DFT results

When Mn on Ga's site next to Sc on Ga's site in wurtzite GaN (space group P63mc) (charge 0, spin 2, about Cs symmetry, nucleus: Sc with 4 N at 2.05 to 2.09 Å, part of the defect, 3.17 Å from the atom with the most spin) is calculated with DD-PBE0 on HSE06 geometries (remark: not checked against measurements), the C$_{Q}$(⁴⁵Sc) is -5.98 MHz.

We ran DD-PBE0 on HSE06 geometries on tantalum replacing hafnium adjacent to scandium replacing hafnium in monoclinic hafnium(IV) oxide (space group P2$_{1}$/c, #14) (charge -1, spin 1/2, about C1 symmetry, nucleus: Sc with 7 O at 2.06 to 2.34 Å, part of the defect, 3.25 Å from the atom with the most spin) (remark: not checked against measurements) and found that its C$_{Q}$(⁴⁵Sc) is -8.40 MHz.